First-principles data

Calculations on Sc3ThHfCN4 [C2/m] with r2SCAN yield a volume of 13.0 Å³/atom.
Calculations on K2SrTeI2 [Ibam] with r2SCAN yield a volume of 41.8 Å³/atom.